r²SCAN predicts that Ca2AmSbO6 in Pc, No. 7 has a Sb-site V_zz of -2.55 ×10²¹ V/m², a η_Q(Sb) of 0.69, a magnitude of C_Q(Sb) of 33.5 MHz and a frequency of the uppermost Sb NQR line of 9.35 MHz. HSE06 gives CaZnGe2O6 in C2/c, No. 15 a theoretical direct band gap of 4.88 eV and a theoretical band gap with SOC of 4.88 eV. HSE06 gives CaMgSi2O6 in C2/c a theoretical direct band gap of 6.40 eV and a theoretical band gap with SOC of 6.37 eV. r2SCAN+U predicts that Cr2PaNpO8 in C2, No. 5 has a Np-projected spin moment magnitude from a calculation with spin-orbit coupling of 2.42 μ_B and a spin contribution to the total magnetic moment with SOC of 7.86 μB per formula unit. r²SCAN gives CoNi8Ir2 in C2/m, No. 12 a D(E_F) with spin-orbit interaction of 1.04 per eV per atom and a cohesive energy with SOC of 4.89 eV atom⁻¹. r2SCAN+rVV10 predicts that Tl2HgGeSe4 in I-42m, No. 121 has an E_above_hull of 0.0 meV/atom, a cohesive energy per atom of 2.94 eV atom⁻¹, a crystallographic density D_x of 7.66 g/cm³ and a DFT+SOC formation energy of -0.367 eV atom⁻¹. Experimentally, it has a density of 7.716 g/cm³ (tetragonal, calculated from X-ray cell). r²SCAN gives TiNb6Pt in Amm2, No. 38 (remark: metallic, and in good metals electrons carry most of the heat) a ratio of bulk to shear moduli (K/G) of 3.36, a longitudinal sound velocity of 5.15 km/s, a shear wave velocity of 2.38 km/s, a Debye-averaged speed of sound of 2.68 km/s, a θ_D of 309 K and a theoretical minimum κ_L of 0.83 W/m·K. r2SCAN+rVV10 gives C10H8ClN3O2Zn in P-1 a m_e* of 5.80 m₀.